DFT results

| Formula | Case | Method | Remark | Result |
|---|---|---|---|---|
| In-Ga-O in the amorphous phase (In:Ga at. ratio 1:2) | O atom (bonded to 2 In and 2 Ga; 3.08 Å from the defect) at an O vacancy (charge 0; the missing O was bonded to 2 In and 1 Ga; nearest metals Ga at 1.6 Å, In at 1.9 Å, In at 2.4 Å, Ga at 3.0 Å and Ga at 3.4 Å) | HSE06 on r2SCAN geometries | such values missed their lab check; a learned potential made the glass | quadrupole coupling C_Q of ¹⁷O -2.16 MHz |
| isolated system of one neutral helium atom and one neutral indium atom | lowest electronic state found, relative to the separated-atom limit | scalar-relativistic ωB97M-V | not checked against measurements | interaction energy (0.3 Å apart) 863.1 eV; interaction energy (0.35 Å apart) 594.9 eV; interaction energy (0.4 Å apart) 419.9 eV; interaction energy (0.45 Å apart) 304.0 eV; interaction energy (0.5 Å apart) 225.8 eV; interaction energy (0.6 Å apart) 133.2 eV |
| monoclinic β-Ga2O3 (C2/m) with 4.17% of the Ga atoms replaced by Si (1.6×10²¹ cm⁻³) | periodic supercell, dopant charge state q = 0, site next to 4 O, undoped r2SCAN cell parameters, site point group m, SOC not included | TASK on r2SCAN geometries | not checked against measurements | Fermi level above the conduction band edge (undoped host with as many electrons in jellium) 1.288 eV |
| BuNH2 adsorbed on Si(100)-(2×1), with one OH and one H on each dimer, and every OH on the same side of the row | coverage 0.85 per nm², intact | HSE06-D3//r2SCAN+rVV10 | not checked against measurements | adsorption energy (negative if bound) -0.96 eV |
| Si28B24N54C8H10 model of amorphous SiBCN with 8 at.% hydrogen | reaction B-C + H2O → B-OH + H-C of one molecule with one B-C bond, lowest value found among bonds of this type | r2SCAN+rVV10 | this method missed its lab check on reaction energies; the glass is a bond-switching model; this glass's gap and easiest reactions may be those of defects | reaction energy (from the free gas and the empty glass, negative if favourable) -2.55 eV |
| β-Si3N4 | Si-vacancy pair (Si_N–v_N), 0 charge state, at the N site coordinated by 3 Si (1.73 Å) and the one coordinated by 3 Si (1.73–1.74 Å) | DFT (r2SCAN) | such values missed their lab check | initial-state N 1s binding-energy shift from the perfect crystal (one atom 5.2 Å from the defect's centre) -0.17 eV |
| bare W(100) surface | one impact of a neutral 15 eV He atom, incident along the normal, on a line that passes 1.19 Å from W at the top and 1.11 Å from W 1.5 Å below the top, slab at 0 K, at the moment of the greatest force on the projectile | DFT (r2SCAN) | not checked against measurements; one trajectory, not a mean | potential energy (relative to the slab at rest and the projectile far away) 10.06 eV |
| gaseous Ti(C10H21N3)(C5H5)2 (C10H21N3 has SMILES CC(C)N=C([N-]C(C)C)[N-]C(C)C) | from the crystal with space group P21/c, 4 formula units per primitive cell | rev-vdW-DF2 | the crystal's bond lengths may be wrong, to judge by measurements | dipole moment 3.34 D; mean Ti-N bond length 1.973 Å; mean Ti-C bond length 2.450 Å |